Calculated properties

formula	space group	method	result
Sc6CSb2	No. 225	r²SCAN	Js 0.26 T; DOS spin polarization at EF -38 %
MnPO4	No. 15	r2SCAN+U	Js 0.70 T
CrV2O6	Pc	r2SCAN+U	Js 0.52 T
MgPa4O10	I4/m	r²SCAN	Js 0.12 T; DOS spin polarization at EF 97 %
La6RhO12	No. 148	r²SCAN	Js 0.12 T
LiSrVF6	No. 163	r2SCAN+U	Js 0.19 T
Sc3CuSn3	No. 12	r²SCAN	Js 0.018 T; DOS spin polarization at EF 20 %
YZn	No. 62	r²SCAN	Js 0.096 T; DOS spin polarization at EF 6 %
Eu2YbSbO6	No. 14	r²SCAN	Js 1.10 T
Ti2NiAl	No. 123	r²SCAN	Js 0.031 T; DOS spin polarization at EF 1 %
Ce(NH3)6(BH4)3	P21212	r2SCAN+rVV10	Js 0.037 T
La4CuAg	P4/mmm	r²SCAN	Js 0.16 T; DOS spin polarization at EF -13 %